Computed values

amorphous In-Zn-O with In:Zn = 1:5, Zn atom (bonded to 4 O; to 5 O without the defect; 2.35 Å from the defect) at an O vacancy with one H 2.6 Å away (charge +1; as H on metal; the missing O was bonded to 1 In and 3 Zn; the metals nearest to the vacant site are Zn at 2.4 Å, Zn at 2.6 Å, Zn at 2.7 Å, In at 2.9 Å and Zn at 3.1 Å) by r²SCAN (remark: such values missed their lab check; a learned potential made the glass; includes a lasting rearrangement of the glass; the sign means little, as η is near 1) -> ⁶⁷Zn quadrupole coupling constant (C_Q) 18.6 MHz, electric field gradient asymmetry parameter 0.96
amorphous In-Ga-Zn-O (In:Ga:Zn = 1:1:2), Zn atom (bonded to 4 O; 3.07 Å from the defect) at interstitial H (charge +1; as a hydroxyl; nearest metals Zn at 2.3 Å, Zn at 2.4 Å, Ga at 2.8 Å, Zn at 3.1 Å and Ga at 3.2 Å) by HSE06 on r2SCAN geometries (remark: such values missed their lab check; a learned potential made the glass) -> ⁶⁷Zn quadrupole coupling constant (C_Q) 50.7 MHz
amorphous In-Ga-Zn-O (In:Ga:Zn = 4:1:1), Zn atom (neighbours O at 1.93, 1.98, 2.00 and 2.40 Å; H at 1.69 Å; nearest metal Ga at 2.92 Å; 1.69 Å from the defect) at interstitial H (charge -1; as H on metal; nearest metals Zn at 1.7 Å, In at 1.8 Å, Ga at 2.8 Å, In at 3.3 Å and In at 3.4 Å) by HSE06 on r2SCAN geometries (remark: such values missed their lab check; a learned potential made the glass; usually not the lowest form at this charge) -> ⁶⁷Zn quadrupole coupling constant (C_Q) -22.1 MHz, electric field gradient asymmetry parameter 0.44
amorphous In-Ga-Zn-O (In:Ga:Zn = 3:1:1), Zn atom (bonded to 3 O at 1.88 to 1.93 Å), defect-free, melt-quenched sample 6 by r2SCAN with semicore states (remark: such values missed their lab check; a learned potential made the glass) -> ⁶⁷Zn quadrupole coupling constant (C_Q) 53.3 MHz